Within PBE, Be₂YF₇ in Imma is found to have a calculated smallest direct band-gap energy Eg,dir of 7.63 eV.
CuSnCl3 in R3c was studied in HSE06, where its calculated smallest direct band-gap energy Eg,dir equals 3.54 eV.